Computed values

compound; symmetry; theory; remark; E_f [eV per atom]
orthorhombic CrTaO2S2; Cmmm; DFT-LDA; doubtful: it includes the strain energy of another functional's geometry; -1.74
Sn2S3Se; P3m1; PET-OMAD-S (machine-learned potential); doubtful: it includes the strain energy of another functional's geometry; -0.40
hexagonal Y2ScAlO6; P-6m2; r²SCAN; doubtful: it includes the strain energy of another functional's geometry; -3.73
tetragonal PbTi2SiO6; P4mm; GGA-PBEsol; -; -2.36